DFT results

r2SCAN gives VPd2Au in P4/mmm (+1.5% uniaxial strain along [100]) a DOS within ~0.2 eV of EF of 0.837 states/eV per atom, a Fermi velocity averaged over the Fermi surface of 4.232 10⁵ m/s, an E_strain of 2.352 meV atom⁻¹ and a uniaxial stress (tension positive) of 3.035 GPa. HSE06 predicts that C40 NbSi₂ has a DOS within ~0.2 eV of EF of 0.289 states/eV per atom.